First-principles data

When AsIn3PSb [Cm] is calculated with HSE, the calculated energy gap is 0.39 eV.
When BaBiLi [P4/nmm] is calculated with HSE03, the calculated energy gap is 0.54 eV.
When CrHf2In [Cmmm] is calculated with HSE, the calculated energy gap is 0.00 eV.
Measurements on CSi (P63mc) find a band gap of 2.86 eV (α (mainly 6H), 298 K). We ran TPSS on 6H-CSi and found that its calculated energy gap is 1.99 eV.
We ran GW (G0W0 from PBE) on Ge2NbO6Sc [Amm2] and found that its calculated energy gap is 4.52 eV.
When ZrSnS2Te2 [P3m1] (+1.5% uniaxial strain along [11-20]) is calculated with HISS, the calculated energy gap is 0.00 eV.
Measurements on unstrained CdS (wurtzite, P63mc) find a band gap of 2.45 eV. When wurtzite CdS [P63mc] (-1% uniaxial strain along [0001]) is calculated with HSE, the calculated energy gap is 2.25 eV.
When Br3ClIn2Pd [Amm2] is calculated with BLYP, the calculated energy gap is 0.61 eV.